Computed values

crystal & space group & system & method & remark & calculated smallest direct gap [eV] & experiment \\
\hline
yttrium strontium titanium oxide Y$_{2}$SrTiO$_{6}$ & #155 & external pressure of 8 GPa & GLLB-SC & - & 4.492 & - \\
GeBi4Te7 & P-3m1 & - & rev-vdW-DF2 & - & 0.393 & band gap 0.21 eV (electrical resistivity) \\
GeBi2Sb2Te7 & P-3m1 & +2% biaxial strain in the (0001) plane & HSE06@PBE & doubtful: the step to a band edge, which was taken from another method's bands, may not hold here & 0.362 & - \\
zincblende ScN & #216 & - & DFT-HSE06 & - & 3.652 & ScN (rock-salt, Fm-3m): smallest direct gap 2.1 eV \\
LuScTa2O8 & Cm & - & DFT-PBE & - & 4.068 & - \\
Pb$_{6}$S$_{5}$Se & #12 & under biaxial strain of +3% in the (001) plane & DFT-PBE & - & 0.502 & - \\
zirconium tungsten molybdenum sulfide Zr$_{2}$WMoS$_{8}$ & #156 & external pressure of 3 GPa & GFN1-xTB (tight binding) & doubtful: it relaxed to a cell whose proportions differ from the given one's by over 8% & 0.419 & - \\
PbSnGe$_{2}$Se$_{4}$ & #6 & (001) biaxial strain, ε$_{∥}$ = +2.25%, ε$_{⊥}$ = 0 & HSE03 & - & 1.022 & - \\